DFT results

| crystal | symmetry | system | method | remark | substitutional energy [eV] |
|---|---|---|---|---|---|
| GeSi7 | Pm | As substituting for Ge, 1 in 4 | r²SCAN | - | 0.52 |
| C14 ZrAl2 | P63/mmc | In substituting for Al (site 1 of 2), 1 in 24 | PBEsol | - | 0.72 |
| Ag5Pb2O6 | P-31m, trigonal | gold substitutional on silver (3-fold site), 1 in 10 | LAK | doubtful: it includes the strain energy of another functional's geometry | 0.90 |
| Li2CuP | P63/mmc, hexagonal | magnesium substitutional on lithium, 1 in 16 | r²SCAN | - | 0.97 |
| HfZr3N4 | P-1 | C substituting for N (site 5 of 5), 1 in 16 | PBEsol | - | 1.70 |
| B2 RuAl | - | vanadium substitutional on aluminum, 1 in 16 | PET-OMat-S (machine-learned potential) | - | -0.10 |
| Sn2Si3C4Ge | Cm, monoclinic | phosphorus substitutional on carbon (site 3 of 4), 1 in 12 | r2SCAN+D3(BJ)-ATM | doubtful: it includes the strain energy of another functional's geometry | -0.46 |
| NbWC | P3m1, trigonal | iron substitutional on tungsten, 1 in 9 | PBEsol | - | 0.98 |
| ScAl3O6 | R3, rhombohedral | fluorine substitutional on oxygen (site 1 of 2), 1 in 24 | r2SCAN+rVV10 | doubtful: it includes the strain energy of another functional's geometry | 2.93 |
| ZrTi2H3 | Pm | Sn substituting for Ti (site 2 of 2), 1 in 8 | SevenNet-l3i5 (machine-learned potential) | - | 0.01 |
| NaAlSi | Cmme, orthorhombic | copper substitutional on silicon, under -1% of biaxial strain in the (110) plane, 1 in 8 | PET-OMat-S (machine-learned potential) | - | 0.69 |
| Mo2SeTe3 | P3m1, trigonal | bismuth substitutional on tellurium (site 3 of 3), 1 in 12 | rev-vdW-DF2 | - | 1.34 |
| MgInAlO4 | R3m, rhombohedral | zinc substitutional on magnesium, 1 in 4 | LDA | doubtful: it includes the strain energy of another functional's geometry | 2.36 |
| AlTaO4 | Cmmm | Ti substituting for Ta, 1 in 4 | PBEsol | - | 1.33 |
| LiSrSbS3 | P21/c | Cd substituting for Li, 1 in 4 | MACE-MPA-0 (machine-learned potential) | - | 1.36 |
| Al | I4/mmm, tetragonal | substitutional germanium, 1 in 36 | r²SCAN | - | 0.62 |
| half-Heusler MgAgSb | - | silicon substitutional on antimony, 1 in 8 | r²SCAN | doubtful | 0.79 |
| In2AlP3 | P3m1, trigonal | tellurium substitutional on phosphorus (next to 4 In), 1 in 12 | LDA | doubtful: it includes the strain energy of another functional's geometry | 1.08 |
| Ga2AlN3 | P63mc, hexagonal | lead substitutional on gallium (site 1 of 2), 1 in 12 | PBE+D3(BJ) | doubtful: it includes the strain energy of another functional's geometry | 4.43 |
| Co3NiFe8 | Pm-3m | In substituting for Fe, 1 in 16 | AM05 | doubtful: it includes the strain energy of another functional's geometry | -0.43 |
| BaCuGaP2 | I-4m2, tetragonal | germanium substitutional on gallium, 1 in 5 | PBE | - | 1.10 |
| YScGaN3 | P3m1, trigonal | zinc substitutional on gallium, 1 in 4 | PBEsol | - | 1.55 |
| RhB | P63/mmc, hexagonal | phosphorus substitutional on boron, 1 in 16 | MACE-MPA-0 (machine-learned potential) | - | 0.17 |
| PbRe2O6 | R-3m | Al substituting for Re, 1 in 6 | MACE-MPA-0 (machine-learned potential) | - | -3.72 |
| Ba3SrS4 | Pm-3m, cubic | lanthanum substitutional on strontium, 1 in 4 | PET-MAD-S 1.6 (machine-learned potential) | - | 0.06 |
| SiGe2N4 | I-42d, tetragonal | gallium substitutional on germanium, 1 in 8 | r²SCAN | - | 0.65 |
| BaLaCuBO5 | P4bm, tetragonal | silver substitutional on copper, 1 in 4 | PET-OMAD-S (machine-learned potential) | - | 1.08 |
| BaFe2Al9 | P6/mmm, hexagonal | cobalt substitutional on iron, 1 in 4 | PBEsol | doubtful: it includes the strain energy of another functional's geometry | -0.69 |
| InAlAsSb | R3m, rhombohedral | gallium substitutional on indium, 1 in 7 | PET-OMat-S (machine-learned potential) | - | -0.04 |
| SiSn | Cm, monoclinic | boron substitutional on silicon (site 5 of 5), 1 in 15 | PBE | doubtful | 0.99 |
| AgAlSSe | R3m, rhombohedral | antimony substitutional on selenium, under +3% of biaxial strain in the (0001) plane (on the ordered crystal's own axes), 1 in 7 | r2SCAN+D3(BJ)-ATM | - | 1.17 |
| MgHgZn2S4 | P3m1 | Sb substituting for S (next to 3 Hg and 1 Zn), 1 in 16 | PBE | - | 1.80 |